Crystal, Space group, Case, Functional, Remark, Result
Ag₄TeS₇, P1, "biaxially strained by +3.6% in the (001) plane, cell otherwise fixed", r2SCAN, -, lowest ω_opt(Γ) (< 0 if imaginary) 22.51 cm^-1; mean clamped-ion dielectric constant 6.623; long-wavelength refractive index n∞ averaged over polarisation directions 2.574
IrW₃O₈, Immm, -, r2SCAN, -, ρ_calc 10.85 g/cm^3; average nearest-neighbor distance 1.976 angstrom; lattice parameter a 5.610 angstrom; b 6.869 angstrom; length of lattice vector c 6.923 angstrom; avg. distance from Ir to its 6 NNs 2.040 angstrom
Mg₂BeHgZn₂Te₆, C2, -, GLLB-SC, -, calculated energy band gap 2.14 eV
Ti2Pt2Ni2InAl, P-4m2, -1% uniaxial strain along [001], PBEsol, -, DOS near EF (about ±0.2 eV) 0.779 states/eV per atom; strain energy 0.218 meV per atom; tension-positive uniaxial stress -0.521 GPa
RhCu₄, I4/mmm, -, PBEsol, -, V/N 11.9 Å³ per atom
Mg₃CuZn₂, P4/mmm, -, PBEsol, -, heat of formation -0.06 eV/atom
SrCaPtAl, R3m, -, SevenNet-l3i5 (machine-learned potential), -, bulk elastic modulus 20 GPa
NbRu2Cu, P4/mmm, -, WC, -, DOS near EF (about ±0.2 eV) 1.032 states/eV per atom; mean magnitude of the group velocity on the Fermi surface 3.117 10⁵ m/s
ScIn₄N₅, I-4m2, -, HSE06, doubtful: it includes the strain energy of another functional's geometry, heat of formation -0.28 eV/atom
NS2O, P-1, at 4 GPa, HSE06+D3(BJ), -, calculated smallest valence-to-conduction band gap at the same k-point 3.113 eV
Pb2MgSnTe4, R-3m, -, SCAN, -, calculated energy band gap 0.47 eV
PbGe₄C, P3m1, -, HSE06, -, V/N 20.4 Å³ per atom
BaPdO₃, P6₃22, fixed CaPdO₃ cell, PBEsol, -, calculated smallest valence-to-conduction band gap at the same k-point 1.803 eV
IrNi, Pmmn, fixed IrRh cell, r2SCAN, -, "DOS near EF (about ±0.2 eV) 1.441 states/eV per atom; mean magnitude of the group velocity on the Fermi surface 2.496 10⁵ m/s; Drude ħω_p (rms average over x, y and z) 4.944 eV; direction-averaged ρλ 6.992 10⁻¹⁶ Ω m²"
CsTl₂NbTe₄, I-42m, -, PBEsol, -, harmonic average of the effective mass of holes over crystal directions 0.450 m₀; GH 5.81 GPa; VRH-averaged elastic modulus E 15.59 GPa; elastic constant C11 41.79 GPa; elastic constant C12 9.72 GPa; elastic constant C13 6.91 GPa
K2B2ZrO6, R-3m, -, HSE06+BSE, -, lowest direct exciton binding energy 1.036 eV; refractive index at 589 nm including excitonic effects 1.855